We ran r2SCAN on Y3Ga8Al3 (Immm) and found that its colour CIELAB (L*) is 85, its colour CIELAB (a*) is 1, its colour CIELAB (b*) is 0.00 and its colour CIELAB (C*) is 1.
We ran r2SCAN on Ca2Ni4InGe3 (P-4m2, #115) and found that its colour CIELAB (L*) is 80, its colour CIELAB (a*) is 0.00, its colour CIELAB (b*) is 11 and its colour CIELAB (C*) is 11.
When MgCu2Zn10 (Fmmm) is calculated with r2SCAN, the colour CIELAB (L*) is 90, the colour CIELAB (a*) is 1, the colour CIELAB (b*) is 1 and the colour CIELAB (C*) is 1.
When antiperovskite Mn3SnN is calculated with r2SCAN, the colour CIELAB (L*) is 76, the colour CIELAB (a*) is 1, the colour CIELAB (b*) is 9 and the colour CIELAB (C*) is 9.
We ran r2SCAN on Ba2Ag3InGa4 (P-4m2, #115) and found that its colour CIELAB (L*) is 81, its colour CIELAB (a*) is 2, its colour CIELAB (b*) is 9 and its colour CIELAB (C*) is 9.
When Ca5Pt4Ag (P4/mmm, #123) is calculated with r2SCAN, the colour CIELAB (L*) is 88, the colour CIELAB (a*) is -1, the colour CIELAB (b*) is 8 and the colour CIELAB (C*) is 9.
When Sr4Pt3Ga (Pmm2) is calculated with r2SCAN, the colour CIELAB (L*) is 73, the colour CIELAB (a*) is -3, the colour CIELAB (b*) is 1 and the colour CIELAB (C*) is 3.
We ran r2SCAN on Zr2FeRh (P4/mmm, #123) and found that its colour CIELAB (L*) is 79, its colour CIELAB (a*) is 3, its colour CIELAB (b*) is 5 and its colour CIELAB (C*) is 6.